A (110) slab of Zn₅Sc₄Sr (slab thickness of about 7 Å, indexed in the ordered cell, Sr atoms nearest the surface replaced with Ba) was studied in LDA, where its work function Φ equals 2.63 eV.
AlMgB₄(112̄0) surface (P6/mmm, no. 191) (7.6 Å thick film) was studied in GGA-PBEsol, where its work function Φ equals 4.65 eV.
The (100) surface of Zr4NbN4 (I4/m) (7.1 Å film) was studied in r²SCAN, where its work function Φ equals 2.42 eV.
In the lab, ReO3 (Pm-3m) shows a work function of 6.75 eV (film, polycrystalline). Within HSE, rhenium trioxide(101̄0) surface (P6/mmm, no. 191) (15.4 Å thick film) is found to have a work function Φ of 6.95 eV.
PdZr₂Si₂(100) surface (Immm, no. 71) (5.7 Å thick film) was studied in SG4, where its work function Φ equals 3.83 eV.
Within HISS, the (10-10) surface of CaVGe3 (P63/mmc) (15.9 Å film) is found to have a work function Φ of 4.11 eV.
SnNiAuIn(010) surface (C2/m, no. 12) (4.1 Å thick film) was studied in r²SCAN+rVV10, where its work function Φ equals 4.50 eV.
Within GGA-PBEsol, the (100) surface of Zr2AuAg (I4/mmm) (6.3 Å film) is found to have a work function Φ of 3.92 eV.